Calculated properties

* WTiSn2S8 [C2/m], neutral interstitial hydrogen (H(i)), 24-atom host supercell, chemical potentials taken from the elemental phases: HSE06 (remark: doubtful: it includes the strain energy of another functional's geometry) defect formation energy 2.7 eV